First-principles data

Mg2Al2Te2S3 (P-3m1) by r2SCAN+rVV10 -> total magnetic moment per atom 0.0 μB/atom